With r2SCAN, we obtain for tetragonal barium platinum silicide (BaPt₃Si) in P4mm, No. 99 a shortest Pt–Si distance of 2.35 Å and a shortest Ba–Pt distance of 3.09 Å.